DFT results

We ran GLLB-SC on Sc2Se2S in C2/m and found that its calculated excess of the least direct gap over the band gap in GLLB-SC is 0.75 eV.

We ran GLLB-SC on BiInTe in No. 62 and found that its calculated excess of the least direct gap over the band gap in GLLB-SC is 0.01 eV.